{"formula": "LiAsF6·H2O", "sg": "Imma", "xc": "r²SCAN", "remark": "without LO-TO splitting", "ω_max(Γ) [cm^-1]": 3739}